Formula; Symmetry; Case; Method; Remark; Result
Ag1 Cu1 In2 S4; I4̄, tetragonal; -; DFT (r2SCAN); -; elastic stiffness constant C16 0.7 GPa
O12 P3 Ta1 Zr1; R3c, rhombohedral; -; DFT (r2SCAN); -; "averaged Zr self-IFC 429 N/m; averaged Ta self-IFC 578 N/m; averaged P self-IFC 1017 N/m; averaged O self-IFC 365 N/m"
Ga1 Si1 Te1; R3̄m, rhombohedral; -; r2SCAN+rVV10; -; "frequency of the highest phonon mode 463 1/cm; average phonon wavenumber 199 1/cm; Debye temperature from the mean phonon frequency 382 K; max. phononic bandgap width 44 1/cm; ZPE 37.0 meV atom⁻¹; cV(298 K) 0.301 J/(g K)"
Au1 F6 K1; R3̄m, rhombohedral; valence-band holes; HSE06 + SOC; The holes are so heavy that they may hop rather than move in bands, which the calculation assumes; "maximum power factor divided by relaxation time at 300 K 7.3 ×10¹⁰ W/(m K² s); maximum power factor divided by relaxation time at 600 K 5.0 ×10¹⁰ W/(m K² s); maximum power factor divided by relaxation time at 900 K 3.7 ×10¹⁰ W/(m K² s)"
SmAlO3; Pnma; -; DFT (r2SCAN); -; "αe 2.44; Eb (electron polaron) 187 meV; electron-polaron mass m_pol 1.4 mₑ; averaged LO-phonon energy ELO 74 meV"
MnGa2TeSe3; P1; -; r2SCAN+rVV10 and PBEsol+U; -; maximum polar LO phonon wavenumber 264 1/cm
BaIrO4; P-1; -; r2SCAN and HSE06; has imaginary modes; "clamped-ion dielectric permittivity ε(∞) 4.33; real part of the refractive index 2.08; birefringence 0.547; electronic zero-frequency reflectivity R(0) 0.123; electronic polarizability 12.4 Å³ per formula unit; maximum polar LO phonon wavenumber 816 1/cm"
Bi1 O6 Sc1 Sr2; P2₁/c, monoclinic; -; DFT (r2SCAN); -; "clamped-ion dielectric permittivity ε(∞) 4.42; ε0 − ε∞ 16.2; real part of the refractive index 2.10; birefringence 0.009; electronic zero-frequency reflectivity R(0) 0.126; electronic polarizability 17.6 Å³ per formula unit"